Al2HfZn3 intermetallic (P4/mmm) was studied in r2SCAN, where its ρλ along the c-axis equals 46.28 10⁻¹⁶ Ω m².